Calculated properties

crystal & system & theory & remark & result \\
\hline
inward transport of atomic boron at the silicon-terminated (112) facet of WSi₂ in its tetragonal form & 1.2 B nm⁻², initial state: lowest-energy site ≤ 2.15 Å deep, final state: lowest-energy site 2.15–4.3 Å deep & BEEF-vdW on rescaled rev-vdW-DF2 geometries & not checked against measurements; a lower route may have been missed; the saddle leads to a state with a displaced host atom & overall activation energy (no ZPE) 1.24 eV \\
m-HfO₂(1̄11) fluorinated to 18.3 F per nm² & ligand transfer F* + SiBr4 → Br* + SiFBr3, which hands Br to a top Hf atom (originally bonded to 5 F and 3 O), 1.31 nm² slab cell & HSE06-D3(BJ)//r²SCAN+rVV10 & r2SCAN+rVV10 missed its lab check on barriers; a higher saddle may lie on the way; a lower path may exist; the product has a lower form; the starting site has a lower form; the surface is metastable, as it has a lower form & largest cumulative energy rise from any state to a later one on the reaction and desorption pathway 1.70 eV \\
outward diffusive transport of hydrogen at the stepped (211)-oriented Rh surface & 1.4 × 10¹⁴ H atoms/cm², migration from the most favorable site 2.15–4.3 Å deep to the most favorable one no deeper than 2.15 Å & rev-vdW-DF2 & this method missed its lab check & overall activation energy (no ZPE) 0.42 eV; ZPE-corrected barrier minus uncorrected barrier 0.09 eV; pre-exp. factor (300 °C) 5.8e+12 s⁻¹ \\
hydroxylated (0001) surface of hexagonal La₂O₃ with 10.0 OH groups per nm² & reaction O-H* + Hf(NMe2)4 → O-Hf(NMe2)3* + HNMe2 (first ligand exchange), in-plane supercell area 1.20 nm² & RPBE//r²SCAN+rVV10 & r2SCAN+rVV10 missed its lab check on barriers; the path ends above the lowest product, and the step's own rise may be far lower & max(Ej − Ei) over all states i and later states j of the reaction path, including the desorbed state 1.38 eV \\
outward diffusion of N at the Al-terminated Al3Ti(110) surface & 1.4 N atoms/nm², from its most stable site up to 2.15 Å deep to that on the surface & RPBE on rescaled rev-vdW-DF2 geometries & not checked against measurements & overall activation energy (no ZPE) 0.94 eV \\
bare GaAs(110) slab & etch step (*As)2(*AsH)GaCl → the surface without it + GaCl(g) (GaCl leaving; once the site has reacted with 1 HCl), A_cell = 1.35 nm² & rev-vdW-DF2//r²SCAN+rVV10 & not checked against measurements; a spin crossing wasn't calculated; it's only for a move to another site; the saddle may be that of another motion & max(E_later − E_earlier) over all pairs of states on the reaction pathway, desorption included 2.27 eV \\
hydrogen-terminated germanium (111) with one Ge-H bond per top-layer atom & etch step (*Ge)GeF3 + HF(g) + HF(g) → *GeH + GeF4(g) + HF(g) (HF breaking the last Ge-Ge back bond, with a second HF as the proton's relay; once the site has reacted with 2 HF), A_cell = 1.25 nm² & RPBE//r²SCAN+rVV10 & r2SCAN+rVV10 missed its lab check on barriers; a better way to the gas may need less; other bonds change too; the product probably lies well above its usual form & max(E_later − E_earlier) over all pairs of states on the reaction pathway, desorption included 2.44 eV \\
F in-diffusion at the Ru/Si-terminated CsCl-type RuSi(110) surface & the most weakly bound atom of an adsorbed layer of 5.5 F atoms/nm² (4 per cell), with the others left on the surface, from its most stable site on the surface to that 2.15 to 4.3 Å deep & rev-vdW-DF2 & not checked against measurements; metastable, as a structure with another adatom moved lies lower; a lower route may have been missed; a lower minimum on the outer side makes the barrier from there higher; the saddle leads to a state with a displaced host atom; the saddle leads to a state with another adatom moved & overall activation energy (no ZPE) 4.63 eV; ZPE-corrected barrier minus uncorrected barrier -0.01 eV; pre-exp. factor (300 °C) 5.5e+11 s⁻¹ \\